Calculated properties

## tetragonal CaFeCoC2 in I-4m2
PBEsol results
bulk modulus: 142 GPa

## Hf2ZrV2Se10 in C2/m
rVV10 results
bulk modulus: 37 GPa

## half-Heusler ZrNiGe in F-43m
MACE-MPA-0+D3(BJ) (machine-learned potential) results
bulk modulus: 163 GPa

## Zr3ZnO in Cmcm
PBEsol results
bulk modulus: 145 GPa

## orthorhombic MnFe3Co2 in Cmmm
PBEsol results
bulk modulus: 224 GPa

## orthorhombic K3F2Br in Immm
PBEsol results
bulk modulus: 22 GPa

## monoclinic hafnium monosilicide in C2/c
SevenNet-0 (machine-learned potential) results
bulk modulus: 156 GPa

## tetragonal YSc2InC in P4/mmm
HSE06 results
bulk modulus: 97 GPa

## orthorhombic BaPdS2 in Cmcm
PBEsol results
bulk modulus: 47 GPa

## rhombohedral Cd4SnS4Se in R3m
PBEsol results
bulk modulus: 76 GPa

## Ga4Ge2SeS in I-4
PBEsol results
bulk modulus: 61 GPa

## monoclinic Au7Cd2Ag in Cm
PET-MAD-S 1.6 (machine-learned potential) results
bulk modulus: 107 GPa

## La4NiPdN4 in Cmmm
PBEsol results
bulk modulus: 122 GPa

## Cu3SbTe4 in I-42m
PET-OMAD-S (machine-learned potential) results
bulk modulus: 55 GPa

## monoclinic HfZr3Ni4Ga2Sb2 in C2
SevenNet-l3i5 (machine-learned potential) results
bulk modulus: 126 GPa

## La2Cu2Al3Ga3 in C2
PBEsol results
bulk modulus: 90 GPa